DFT results

orthorhombic MnCuBaS3 (space group Cmcm, #63)
functional: r²SCAN
d(log moment)/d(log volume): 0.50
incompressibility K: 60.0 GPa

tetragonal BiIn3La12 (space group P4/mmm, #123)
functional: r²SCAN
d(log moment)/d(log volume): 8.30
incompressibility K: 37.8 GPa